DFT results

## MnPdCo₆ in P-6m2, hexagonal
optB86b-vdW results
density of states within about 0.4 eV of the Fermi level: 1.303 states/eV per atom
spin polarisation near the Fermi level: -42.76 %
largest spin moment on one atom: 3.003 μB